Calculated properties

According to r2SCAN meta-GGA, C segregated at the fcc Rh Σ5 (210)[001] symmetric tilt GB (interstitial solute, 6.19×10¹⁴ atoms/cm²) has a minimum C-Rh internuclear distance of 1.96 Å, a Q<sub>Bader</sub> of solute C of -0.59 e and an additional expansion perpendicular to the boundary plane vs. the clean boundary of 0.38 Å.